InSbTe3 (space group R3m), sheet, 3 layers
functional: rev-vdW-DF2
remark: doubtful
work function Φ: 5.34 eV

Sn3TiS4Se4 (space group P3m1, trigonal), substitutional Sc impurity at the Sn site (Sc_Sn) (site 3 of 3), sublattice concentration 1/12
functional: PBE+D3(BJ)
remark: doubtful: the moment doesn't fit the electron count, so bands are partly filled on this k-mesh
total magnetic moment per cell: 0.513 Bohr magnetons
maximum site-projected spin moment: 0.035 Bohr magnetons

corundum-type In2O3 (space group R-3c), Ge substituting for In, 1 in 16
functional: r2SCAN
substitution energy E_sub: 1.33 eV

MgSe2O5 (space group Pbcn, orthorhombic), neutral Mg interstitial (Mg_i), 32-atom supercell
functional: PBEsol
calculated width of the largest electronic gap close to EF: 2.570 eV
calculated ε(lowest unoccupied) − ε(highest occupied): 2.570 eV

Sc3InGa2N6 (space group R3)
functional: r2SCAN+D3(BJ)
direction-averaged hole mass mh (harmonic mean): 2.164 m_0
VRH shear modulus G: 58.28 GPa
Young's modulus (Voigt–Reuss–Hill average): 155.5 GPa
highest Γ-point phonon frequency of the simulation cell: 656.1 cm^-1
mixing enthalpy with respect to P3m1 ScInN2 and P3m1 ScGaN2: -10.04 meV per atom
Poisson's ratio (Voigt–Reuss–Hill average): 0.334

Fe2Co (space group Fmmm, orthorhombic), (010) surface, t_film = 10.1 Å
functional: PBE
calculated VBM–CBM gap: 0.00 eV

NbWSe4 (space group P-6m2, hexagonal), neutral missing Nb atom (v_Nb), 24 atoms per supercell, pure elements as reference
functional: PET-OMat-S (machine-learned potential)
remark: doubtful: it includes the strain energy of another functional's geometry
formation energy E_f: 3.96 eV

L12 TiZn3, (111) surface, t_film = 11.1 Å
functional: PBEsol
surface energy per unit area: 1.65 J m⁻²

CuAlAsI (space group R3m, rhombohedral), two-dimensional crystal, layer count 4
functional: PBE+D3(BJ)
⟨dNN⟩: 2.499 angstrom
z_max − z_min of the atomic positions: 25.16 angstrom
average interlayer spacing: 6.999 angstrom

PtCoO2 (space group R-3m), (11-20) surface, 4.3 Å film
functional: PBE
surface energy per unit area: 1.59 J m⁻²

ordered HfSnSe2.5S1.5, two-dimensional crystal
functional: PBEsol
enthalpy of formation: -0.84 eV/atom

GaP, (110) surface, t_film = 7.8 Å
functional: PBE+D3
EA: 3.93 eV
measured: electron affinity = 3.45 eV (single crystal, (110) face, cleaved surface, approximate preliminary value, photoemission)